Simulation summary

At the vdW-DF-cx level, NbTa4N5 in P-6m2 (remark: doubtful: it includes the strain energy of another functional's geometry) shows a ΔHf of -1.62 eV/atom.

According to PET-OMat-S (machine-learned potential), Ni2Ta in Cmmm (in the unit cell of TaRh2) (remark: without LO-TO splitting) has an ω_max(Γ) of 145 cm^-1.

According to r²SCAN, ZrAgAu in I4mm has a mass per unit volume of 11.68 g/cm3, an average nearest-neighbor distance of 2.891 angstrom, an a-axis length of 3.564 angstrom, a lattice constant c of 8.865 angstrom and an average distance from the Zr site to its 10 nearest neighbors of 2.934 angstrom.

At the BEEF-vdW level, WAlScO6 in P-31c shows a directional harmonic mean hole mass ⟨1/mh*⟩⁻¹ of 2.213 m_0, a VRH shear modulus G of 87.72 GPa, a VRH Young's modulus of 223.8 GPa, a second-order elastic constant C11 of 331.2 GPa and a second-order elastic constant C12 of 133.3 GPa.